Formula  Case  Functional  Remark  Smallest principal component of the static permittivity tensor  Second-largest eigenvalue of the total (electronic + ionic) dielectric tensor  ε_static (largest eigenvalue)
rutile TiO2 with 2 Pb for Ti and 2 O vacancies in 8 formula units  lowest arrangement found, stress-free, space group Cm, the ideal rutile cell's axes a ≤ b, single domain at 0 K and fixed strain  r²SCAN+rVV10 with PBEsol's Born charges and ε∞  this method missed its lab check; the rutile cell is probably only metastable; the rutile cell is partly reconstructed; the cell is polar, so this may be a frozen ferroelectric's response; undoped rutile TiO2 comes out much too soft  37.3  54.7  67.7
rutile-structured TiO2 with 2 yttrium substituted for titanium and 1 missing oxygen atom per 8 formula units  min-energy config. found, (001) film, -2% biaxial strain, SG Imm2, ideal rutile axes, a ≤ b, monodomain, 0 K, const. strain  r²SCAN+rVV10 with PBEsol's Born charges and ε∞  this method missed its lab check; undoped rutile TiO2 comes out much too soft  13.9  55.1  61.0
perovskite CaTiO3 with 1 Nb for Ti and 1 N for O in 8 formula units  lowest arrangement found, stress-free, space group P1, pseudocubic axes a ≤ b ≤ c, single domain at 0 K and fixed strain  LDA  the same calculation in r2SCAN+rVV10 missed its lab check; functionals disagree on how polar it is; the cell is polar, so this may be a frozen ferroelectric's response; r2SCAN+rVV10 overestimates undoped CaTiO3's permittivity  137  200  236
perovskite-type LaScO3  monodomain (110) epilayer at 0 K, +2% equibiaxial strain, Pnma, pseudocubic a ≤ b, fixed-strain boundary conditions  LDA  not checked against measurements  28.3  31.4  35.4